DFT results

## missing O atom near the interface of amorphous HfO₂ with amorphous InGa₃Zn₂O₈, at a depth of 1.7 Å in amorphous InGa₃Zn₂O₈ from interface 2, with 2 Ga, 1 In and 1 Zn nearest neighbors, EF = E_VBM of a-InGa₃Zn₂O₈, relative to molecular O₂
HSE06 results
remark: one site in one model; not converged with the cell's size; not checked against measurements
defect formation energy E_f for q = +1: 1.39 eV

## amorphous HfO₂ film surface with an areal OH density of 6.7/nm², tetrakis(dimethylamido)hafnium adsorbed on a full inhibitor layer of methanethiol (bound by MeSH + OH* → CH3S* + H2O; 3.3 per nm²), less one molecule per cell,, 1.19 nm² periodic slab model
r2SCAN+rVV10 results
remark: one patch of a glass that a learned potential made
shortest N–H distance between the molecule and the surface (N in the molecule, H in the surface): 1.73 angstrom
Hf height of the precursor above the pristine layer's top heavy atom: 0.5 angstrom
total Bader charge of the adsorbed molecule: 0.07 e

## amorphous SiO2 with 4.1 OH per nm², reaction O-[C3H9Si]* + HfCp2Me2 → O-Hf(C5H5)2Me* + [C3H9Si]Me (HfCp2Me2 = bis(cyclopentadienyl)dimethylhafnium) at a full inhibitor layer of (dimethylamino)trimethylsilane (bound by SiMe3(NMe2) + H* → SiC3H9* + C2H7N; 2.8 per nm²), 1.45 nm² cell
ωB97M-V//r2SCAN+rVV10 results
remark: not checked against measurements; one patch of a glass that a learned potential made; the slab has a lower form
reaction energy before product desorption, relative to the separated reactants: -0.51 eV
net reaction energy with reactants and products at infinite separation: -0.80 eV

## PF₂* → PF* + F* on Rh(111)
r2SCAN+rVV10//rev-vdW-DF2 results
remark: the same calculation in rev-vdW-DF2 missed its lab check; the slab's lower magnetic state isn't used
activation barrier relative to the adsorbed reactant: 0.84 eV

## tetragonal (P42/nmc) ZrO2 with Sr on 3.12% of the cation sites and compensating vacancies on 1.56% of the O sites, clamped to the polar phase's (111) plane at +1% biaxial strain, in its own lowest orientation, one quasi-random Zr31SrO63 cell
PBEsol results
remark: the same calculation in r2SCAN+rVV10 missed its lab check; the tetragonal cell is distorted, and is tetragonal only on average
mean strain-clamped static permittivity, electronic plus ionic: 39.4
out-of-plane static permittivity at fixed strain, fourfold axis about 55° from the film normal: 36.4
smallest eigenvalue of the static εr tensor at zero strain change: 23.9
middle eigenvalue of the static dielectric tensor at fixed strain: 46.4
largest principal low-frequency dielectric constant, clamped (fixed strain): 48.0

## Sr₅Sn₃ in I4/mcm, at the r2SCAN equilibrium geometry
r2SCAN + SOC results
remark: the structure isn't fully relaxed; its Fermi surface is small, so slight doping could change this greatly
ρ₀λ product along a (constant mean free path approximation): 253 ×10⁻¹⁶ Ω m²
(ρ₀λ)_c, constant mean free path: 411 ×10⁻¹⁶ Ω m²
ratio λ/⟨σ⟩ of mean free path to direction-averaged conductivity (constant λ): 290 ×10⁻¹⁶ Ω m²

## MoSi₂ in I4/mmm, point defect Mg(Si)
LAK + defect scattering theory results
remark: not checked against measurements; only the initial slope, as a whole at.% may add far less; may not be converged with the cell's size
average residual resistivity per at.% over crystal directions, dilute limit: 81.3 μΩ cm per at.%

## gaseous BCl(NH2), name: amidochloroboron
PBE0-D3(BJ)//ωB97X-D3(BJ) results
remark: not checked against measurements
vertical ionization energy: 8.45 eV
ionization energy (adiabatic): 6.92 eV
E(neutral) − E(anion) with both at the neutral equilibrium geometry: 0.13 eV
adiabatic electron affinity (AEA): 0.50 eV
vertical photodetachment energy of the anion: 1.12 eV

## Ru(0001) with O preadsorbed in 25% of the hcp hollows (2×2) after an uptake of 11.9 × 10¹⁴ Cl atoms/cm², in-plane supercell area: 1.01 nm2
RPBE//r2SCAN+rVV10 results
remark: a rebuilt layer, which a real surface needn't reach; r2SCAN+rVV10 missed its lab check on level shifts
work function (WF): 6.25 eV
shift in work function (ΔΦ) caused by the surface modification: 1.25 eV

## 3C-SiC in F4̄3m, point defect Nᵢ, lowest-energy structure taken separately for each charge
r2SCAN results
remark: the spin is unsure; not checked against measurements
(+2/+1) level relative to the valence band maximum: 0.08 eV
linear pressure coefficient of ε(+2/+1) − E_VBM: 1 meV/GPa
d[EC − ε(+2/+1)]/dP: -4 meV/GPa

## Mo in Im-3m, free-standing 3 nm thick (100) film, 19 atomic layers, 300 K, current along [001]
PBEsol on rescaled r2SCAN geometries results
remark: not checked against measurements
ballistic conductance per unit width: 30.6 G₀/nm
ballistic conductance per unit cross-sectional area: 0.797 ×10¹⁵ S/m²
area-normalized ballistic conductance relative to bulk: 0.607
conductivity relative to bulk at the same constant relaxation time: 0.404

## gas-phase reaction AsCl2(OMe) → AsCl2 + OMe
a collision-limit estimate on PBE0-D3(BJ) results
remark: not checked against measurements
log10(k∞,max/s⁻¹) at 200 °C: -13.3
log10(k∞,max/s⁻¹) at 300 °C: -7.7
log10(k∞,max/s⁻¹) at 400 °C: -3.8

## (101̄0) face of AlN whose topmost Al atoms each carry one NH₂ and whose topmost N atoms each carry one H, band of the Al-N stretch of NH2 bonded to Al (mixed with the motion of the slab's own bonds; one mode per cell) at the reacting site after the step N-H* + MoO2Cl2 → N-MoO2Cl* + HCl, slab model with a cell area of 0.9 nm²
r2SCAN+rVV10 results
remark: the product may have lower forms
harmonic wavenumber: 738 cm^-1
harmonic vibrational frequency upon H-to-D isotopic substitution: 710 cm^-1

## third transition state in the aqueous cleavage of the Si-N bond of Si(NH2)2(OH)-NHSiH3 (a cluster model of silicon nitride) by NH2OH (by its O), 3 further explicit waters, etchant at 1 mol/L, associative path; at this point: 2 H transfers
B3LYP-D4/C-PCM results
Si–N_LG distance (LG: leaving group): 1.924 angstrom
magnitude of the imaginary vibrational frequency: 668 cm^-1

## amorphous InGaZnO₄, O atom (bonded to 2 Ga and 1 Zn; 2.78 Å from the defect) at an O vacancy holding two H (charge +2; as one H on metal and a hydroxyl; the missing O was bonded to 2 Ga and 1 Zn; nearest metals Ga at 1.8 Å, Ga at 1.9 Å, Zn at 2.5 Å, Zn at 3.9 Å and Ga at 3.9 Å)
HSE06 on r2SCAN geometries results
remark: such values missed their lab check; a learned potential made the glass
¹⁷O quadrupole coupling constant (C_Q): 4.88 MHz

## hydrogenated amorphous silicon carbide (SiC:H) with 42% H (modelled as Si40C44H60), one Ar atom, at one cell's bottleneck, in a ring of 12 Si and 12 C atoms, centred 1.4 Å from the nearest atom of the undisturbed glass, closest contact Ar to H 2.23 Å
r2SCAN+rVV10 results
remark: not checked against measurements; the glass is a bond-switching model
energy barrier for permeation from the gas phase to the highest saddle point on the most favourable path through the glass: 2.39 eV
overall diffusion barrier along the optimal minimum-energy path (MEP) through the glass, referenced to the lowest-energy site: 2.04 eV
zero-point energy (ZPE) correction to the energy barrier for permeation: 0.03 eV